At the GGA-PBEsol level, A15 trivanadium silicide(210) surface (space group Pm-3n) shows a surface energy of 2.75 J/m².
At the r²SCAN level, In4SnS4(100) surface (space group Pa-3) shows a surface energy of 0.57 J/m².
At the r²SCAN+rVV10 level, La3Bi2Se(10-12) surface (space group P-3m1) shows a surface energy of 0.65 J/m².
According to r²SCAN+rVV10, YZnGe(11-28) surface (space group P63/mmc) has a surface energy of 1.49 J/m².
According to r²SCAN, the (100) surface of spinel LiTi2O4 (space group Fd-3m) has a surface energy of 1.12 J/m².
At the r²SCAN level, Ni8Rh3(113) surface (space group C2/m) shows a surface energy of 2.03 J/m².
At the r²SCAN+rVV10 level, Tl5Hg2Te5(10-1) surface (space group C2/m) shows a surface energy of 0.32 J/m².
According to r²SCAN, Sr5W3O14(010) surface (space group Aea2) has a surface energy of 0.80 J/m².
According to r²SCAN, the (311) surface of Mn2Pd5Au5 (space group C2/m) has a surface energy of 1.25 J/m².
At the r²SCAN level, Ni4Sn(001) surface (space group Imma) shows a surface energy of 1.64 J/m².
At the r²SCAN level, Hf6Rh7Ga16(111) surface (space group Fm-3m) shows a surface energy of 1.56 J/m².
According to r²SCAN, the (110) surface of Ag2HgSnTe2S2 (space group C2) has a surface energy of 0.27 J/m².
At the r²SCAN level, Sc2InS4(100) surface (space group C2/m) shows a surface energy of 0.43 J/m².
According to r²SCAN, NaAgGa2O4(10-1) surface (space group P21) (remark: may be polar) has a surface energy of 0.96 J/m².
According to r²SCAN, the (001) surface of MnFeCo6 (space group P4/mmm) has a surface energy of 2.39 J/m².
According to r²SCAN+U, double perovskite Ca2NiWO6(011) surface has a surface energy of 1.28 J/m².
At the r²SCAN level, the (010) surface of KCuZrS3 (space group Cmcm) shows a surface energy of 0.33 J/m².
According to r²SCAN, the (205) surface of Ti10O13 (space group C2/m) has a surface energy of 1.05 J/m².
At the r²SCAN+rVV10 level, Sr2Al2O5(310) surface (space group Ima2) shows a surface energy of 1.41 J/m².
At the r²SCAN level, the (21-31) surface of Ho3CrO6 (space group R-3) (remark: may be polar) shows a surface energy of 1.48 J/m².
At the r²SCAN+rVV10 level, the (112) surface plane of cyclododecasulfur (sulfur) shows a surface energy of 0.14 J/m².
According to r²SCAN, tetragonal scheelite bismuth vanadate(001) surface has a surface energy of 0.43 J/m².
According to r²SCAN, Y5In2O2(121) surface (space group Imma) has a surface energy of 0.99 J/m².
According to r²SCAN+rVV10, the (100) surface of Si2BAs (space group I-42d) has a surface energy of 1.74 J/m².
At the r²SCAN level, the (100) surface of NbMnCo4 (space group F-43m) shows a surface energy of 2.57 J/m².
At the r²SCAN level, ε-iron monosilicide(221) surface (space group P213) shows a surface energy of 2.26 J/m².
According to r²SCAN, Cs2SiSe4(001) surface (space group C2/m) has a surface energy of 0.15 J/m².
At the r²SCAN level, ScRu2Al(100) surface (space group P4/mmm) shows a surface energy of 2.25 J/m².
At the r²SCAN level, Zn3BeTe4(331) surface (space group P-43m) shows a surface energy of 0.45 J/m².
At the r²SCAN+rVV10 level, KPb4S5(110) surface (space group I4/m) shows a surface energy of 0.40 J/m².
According to r²SCAN+rVV10, BeCdSn2Sb4(001) surface (space group I-42m) has a surface energy of 0.63 J/m².
According to r²SCAN, Ca2Pd4As3(114) surface (space group I-4m2) has a surface energy of 0.87 J/m².